DFT (PBEsol) gives Ir-site Cu (14-fold site) in Al4Ir2NiRu in P4mm, #99 (1 of 8 replaced) a density of states within about 0.4 eV of the Fermi level of 0.323 states/eV per atom.

rev-vdW-DF2 predicts that Ru-site Pt in skutterudite As12LaRu4 (1 of 8 replaced) has a density of states within about 0.4 eV of the Fermi level of 0.180 states/eV per atom.